Simulation summary

- the reaction Mo(C6H6)* → Mo* + C6H6* on Mo(321): harmonic transition-state theory on optB88-vdW//rev-vdW-DF2 (remark: the same calculation in rev-vdW-DF2 missed its lab check on barriers; an adsorbate's ring lies on the surface, and has nearly left its metal) base-10 logarithm of the forward reaction rate constant in s⁻¹ at 200 °C 8.9, base-10 logarithm of the forward reaction rate constant in s⁻¹ at 300 °C 9.7, base-10 logarithm of the forward reaction rate constant in s⁻¹ at 400 °C 10.2
- monoclinic Ga$_2$O$_3$, aluminum–oxygen complex (Al$_{Ga}$–O$_{i}$), net charge +1, Ga and O sites with coordination numbers 6 and 3 respectively, defect symmetry C1: r2SCAN O-O bond distance at the defect site 1.333 Å, average distance between the defect Al atom and 4 neighboring O atoms 1.878 Å, net spin magnetic moment 1 μB
- cubic AlRh (Pm-3m), vacancy-mediated migration of lithium, Al-site substitutional–vacancy pair, vacancy also on the Al site: r2SCAN (remark: this method missed its lab check; may not be converged with the cell's size) extrinsic diffusion activation energy (fixed vacancy concentration) 2.49 eV
- Al$_2$MgO$_4$ spinel, niobium on the magnesium site (Nb$_{Mg}$): HSE06 ZPL (h⁺ capture at q = +1) 3.81 eV, reorganisation energy λ for hole capture by a centre of charge +1 1.25 eV, mean phonon energy of the q → q + 1 hole-capture transition with q = +1 91 meV, lower limit of the Huang-Rhys parameter for hole capture at q = +1 13.8, classical barrier ΔE$_b$ for non-radiative hole capture in the +1 charge state 1.30 eV, emission peak energy for radiative hole capture in charge state +1 2.56 eV
- transition state of the gas-phase abstraction Cu(iPr-amd) + Cl → Cu(CH3CH(CH3)NC(CH2)NCH(CH3)CH3) + HCl, doublet path; iPr-amd: N,N'-diisopropylacetamidinate: ωB97X-D3(BJ) breaking C–H bond length 1.34 Å, Mayer bond order (MBO) of the C–H bond being broken 0.47, distance between the Cl and H atoms of the bond being made 1.49 Å, MBO(Cl···H) for the bond being formed 0.57
- alpha-quartz SiO2 (P3221), Sn on Si's site next to interstitial H, net spin 1 μB at charge 0 and 0 μB at charge -1: HISS (remark: it has rearranged away from the named sites; this method missed its lab check) transition level ε(0/-) measured from the VBM 5.14 eV, transition level ε(0/-) measured down from the CBM 3.83 eV
- In$_2$O$_3$ with an amorphous structure, O atom (neighbours In at 2.06 Å (which has 5 O), In at 2.15 Å (5 O), In at 2.20 Å (5 O), In at 2.33 Å (6 O)), no defects, quench #6, broadening = 1 eV, energy calibrated to expt. ZnO peak: r2SCAN with a full core hole (remark: not checked against measurements; a learned potential made the glass) σ$_{peak}$ (O K-edge absorption, 1st of 2 peaks) 1.20 Mb, X-ray absorption cross-section σ at the 2nd of 2 O K-edge peaks 0.72 Mb
- CuAl2 (I4/mcm), O-S pair (interstitial O and interstitial S), θ phase structure, 96-site supercell: r2SCAN (remark: not checked against measurements; the lone S has another site of nearly the same energy; may not be converged with the k-mesh) binding energy of the lowest-energy configuration found (positive = attractive) 0.013 eV